Li3AgIn2Cl6 (space group C2)
functional: HSE06
remark: doubtful: it includes the strain energy of another functional's geometry
formation energy referenced to the Immm phases of Li2InCl3 and Ag2InCl3: 3.280 meV per atom